Calculated properties

Compound & Space group & Case & lab value & Functional & Result \\
\hline
Cd$_2$MgO$_4$Sn & Amm2, #38 & - & - & PBE+D3(BJ) & hole mass (harmonic mean over directions) 0.654 m_e \\
Fe$_3$RuSi$_4$ & R3, #146 & +1% biaxial strain parallel to (0001), zero out-of-plane strain & - & PET-OMat-S (machine-learned potential) & energy relative to the unstrained cell 3.466 meV/atom; mean in-plane stress, positive in tension 4.652 GPa \\
hcp Ag & P6$_3$/mmc, #194 & - & - & GFN1-xTB (tight binding) & lowest optical phonon at the zone centre (negative if imaginary) 64.17 cm⁻¹ \\
ZrMoS4 & P-6m2 & - & - & PBE+D3(BJ) & volume 19.3 Å³/atom \\
cubic CoLaO$_3$ & Pm$\bar{3}$m, #221 & - & CoLaO3 (perovskite, pseudocubic): saturation moment per atom = 0.7 μB (10 K, per Co, at 25 kOe in plane; epitaxial film, tensile-strained on SrTiO3/Si(100), SQUID magnetometry) & DFT-PBE & net moment 0.27 μB/atom \\
CrSi$_2$V & P2$_1$, #4 & - & - & DFT (r2SCAN) & density of states within about 0.2 eV of the Fermi level 0.668 states/eV per atom \\
LaO$_3$Y & P3m1, #156 & - & - & DFT-PBE & mean electronic relative permittivity 4.640 \\
Ga$_2$Ni$_6$Tm$_3$ & Im$\bar{3}$m, #229 & - & - & DFT-PBE & energy of formation -0.58 eV/atom \\